First-principles data

YScCS in R3m, (11-20) surface, 3.6 Å film by WC (remark: doubtful: it includes the strain energy of another functional's geometry) => surface energy σ 1.4 J/m²
(001) tetragonal YRh$_{4}$Ge$_{2}$ surface in P4$_{2}$/mnm, tetragonal, d$_{slab}$ = 5.8 Å by HSE06 (remark: doubtful: it includes the strain energy of another functional's geometry) => surface energy σ 2.1 J/m²